1. Ti-Ru-Ni-Al compound Ti2Ru3Ni2Al3 (No. 99), (110) slab, film 6.4 angstroms in thickness: r2SCAN computed band gap E_g 0.00 eV
2. (010) Cs2TeO2F4 surface (No. 12), film 12.5 angstroms in thickness: HSE12s computed band gap E_g 5.51 eV
3. Cd2SnBr6 (cadmium tin bromide) (No. 12): HISS+SOC computed band gap E_g 3.47 eV
4. Y-Fe-Al-Sn compound Y3FeAl3Sn2 (No. 189), (10-10) slab, film 12.4 angstroms in thickness: HSEsol computed band gap E_g 0.00 eV
5. Ta-Co-Ir compound Ta10CoIr (No. 12): PBEsol (remark: doubtful: it relaxed to a cell whose proportions differ from the given one's by over 8%) computed band gap E_g 0.00 eV
6. AlGa3AsSb3 (No. 8): r2SCAN computed band gap E_g 0.00 eV
7. Ag-Cu compound AgCu3 (No. 74), (001) slab, film 7.4 angstroms in thickness: HSE06 computed band gap E_g 0.00 eV
8. TiRhAs (F-43m): HSE06 computed band gap E_g 1.65 eV
9. Sn2TeSe (No. 123): HISS computed band gap E_g 0.00 eV
10. Ag2HgSiSe4 (I-42m), (100) surface, 8.8 Å film: HSE06 computed band gap E_g 0.95 eV
11. Mg2Cu4SiGeS6Se2 (No. 8): HSE06 computed band gap E_g 2.13 eV
12. Ba-Au-Cu compound Ba2AuCu (No. 38), (110) slab, film 9.7 angstroms in thickness: HSE06 computed band gap E_g 0.00 eV
13. Sc-Zr-Pd compound Sc2ZrPd (No. 123), (110) slab, film 4.6 angstroms in thickness: HSE06 computed band gap E_g 0.00 eV
14. Ba-Al-Sn compound Ba3Al2Sn2 (No. 71), (100) slab, film 4.6 angstroms in thickness: HSE06 computed band gap E_g 0.00 eV
15. BaBF5 (No. 31): HSE06 computed band gap E_g 9.84 eV
16. HfZr3Pt4Ga2Bi2 (No. 5): PBEsol computed band gap E_g 0.92 eV
17. Yb-Hg compound YbHg2, thin (11-20)-oriented layer, thickness of about 10 Å, with substitution of the outermost Hg by Au: HSE06 computed band gap E_g 0.00 eV
18. In4AlSb5 (indium aluminum antimonide) (No. 119), (100) slab, film 9.1 angstroms in thickness: HSE06 computed band gap E_g 1.30 eV
19. Sr-La-Ag compound SrLa5Ag6, thin (010)-oriented layer, around 8 Å thick, {110} surface in the parent cubic setting, substitutional Mg on the outermost Ag sites: MS-PBEl computed band gap E_g 0.00 eV
20. In2ZrF6 (C2/m), (010) surface, 15.5 Å film: PBEsol computed band gap E_g 2.70 eV
21. (11-20) InGa3BP5 surface (No. 160), film 7.6 angstroms in thickness: HISS computed band gap E_g 2.00 eV
22. Ca-In-Ir-Sn compound CaIn2Ir4Sn4 (No. 121), (001) slab, film 14.5 angstroms in thickness: PBEsol computed band gap E_g 0.00 eV
23. V-Fe compound V3Fe2 (No. 123), (110) slab, film 4.1 angstroms in thickness: r2SCAN (remark: doubtful) computed band gap E_g 0.00 eV
24. Zr-Rh-Au compound ZrRhAu (No. 107), (110) slab, film 12.1 angstroms in thickness: r2SCAN computed band gap E_g 0.00 eV